{"compound": "CsEuBr3", "space_group": "Pnma", "system": "(010) surface, ending in CsBr over Br, from the bulk band edges", "method": "r2SCAN+rVV10", "E_vac − E_VBM [eV]": 2.42}
{"compound": "defect zinc-blende Si₃P₄(110)", "system": "P-terminated, with 2 Si beneath, from the bulk band edges", "method": "DFT-HSE06", "E_vac − E_VBM [eV]": 5.35}
{"compound": "silver titanate(110)", "space_group": "No. 15", "system": "Ag-terminated, with O beneath, from the bulk band edges", "method": "DFT-HSE06", "E_vac − E_VBM [eV]": 6.69}
{"compound": "cesium tetrachloroferrate(III)", "space_group": "No. 62", "system": "(100) slab, Cl-terminated, with Cs beneath, from the bulk band edges", "method": "DFT-HSE06", "E_vac − E_VBM [eV]": 7.65}